Calculated properties

At the PBEsol level, a Sb dopant on a Si site (Sb(Si)) (site 4 of 5) in MoSi₅C₆ (P3m1) (1/20 substitution) shows a density of states within about 0.4 eV of the Fermi level of 0.217 states/eV per atom. According to HSEsol, PuTe (Fm-3m) has a largest spin moment on one atom of 5.309 μB. At the HSE06 level, the (11-20) surface of Pt3CuAl6 (P3m1) (4.2 Å film) shows a calculated band gap of 0.0 eV. According to PBEsol, ordered Ga₁.₅Al₁.₅N₂P (P3m1) has a density of states within about 0.4 eV of the Fermi level of 0.072 states/eV per atom. According to PBEsol, the cesium nickel iodide CsNiI₃ (P6₃/mmc) (remark: not the ground state) has a largest spin moment on one atom of 1.232 μB. At the PBEsol level, a Cr dopant on a Si site (Cr(Si)) in β-YDS (C2/m) (Cr doping level: 25%) shows a calculated gap between filled and empty levels of 1.284 eV. At the r2SCAN level, a 2D slab of platinum vanadium sulfide PtV₂S₆ (C2/m) (layer count 1) (remark: doubtful: it includes the strain energy of another functional's geometry) shows an energy of formation of -0.8 eV/atom. According to r2SCAN, the (101̄1) surface plane of Hf₂S (dihafnium sulfide) (P6₃/mmc) (t_film = 5.6 Å) has a work function of 4.1 eV. At the r2SCAN level, Ga substituting for Sn in Zr6AuSn (Pm-3) (1 in 4) shows a density of states within about 0.4 eV of the Fermi level of 0.811 states/eV per atom. According to PBEsol, the neutral Au vacancy (V(Au)) in strontium gold zinc silicide SrAuZnSi₂ (I4̄m2) (25-atom supercell) has a density of states within about 0.4 eV of the Fermi level of 0.262 states/eV per atom. According to r2SCAN, the neutral Sb vacancy (V(Sb)) in scandium iridium antimonide Sc₆IrSb₂ (P31m) (27-atom supercell) has a density of states within about 0.4 eV of the Fermi level of 1.036 states/eV per atom. According to PBEsol, Cr substituting for Mg in geikielite (MgTiO3) (R-3) (1 in 14) has a substitution energy of 3.0 eV. At the r2SCAN+D3(BJ) level, a 2D slab of ZrTeHI (R3m) (layer count 1) (remark: doubtful) shows an ionization energy of 4.6 eV. According to HISS, the iron cobalt silicide Fe₈Co₂Si (C2/m) has a calculated band gap of 0.0 eV. According to HSE12s, the (100) surface of AgCd2AlO4 (I-42m) (7.6 Å film) has a calculated band gap of 1.8 eV. At the r2SCAN level, the (110) surface plane of CuIn₃ intermetallic (P2₁/m) (t_film = 10.6 Å) (remark: doubtful) shows a density of states within about 0.2 eV of the Fermi level of 0.362 states/eV per atom.